GGA-PBEsol gives W segregated to a substitutional site at the Σ5 (310)[001] STGB in fcc Cu (GB doped with 1 W per 0.20 nm², tension along z (GB normal) at 0 K, ε_xx = ε_yy = 0, 40-site bicrystal, min. width 3.6 Å, inter-GB distance 12 Å, ε_zz referred to the undoped bicrystal length, σ_zz > 0 for tension) a tensile stress at 18% strain of 22.0 GPa, a tensile stress at 21% strain of 23.1 GPa and a tensile stress at 22.5% strain of 23.5 GPa.